First-principles data

formula & space group & theory & surface energy [J/m²] \\
\hline
LaOsSiH$_2$(11-24) & P6$_3$/mmc & DFT (PBEsol) & 1.35 \\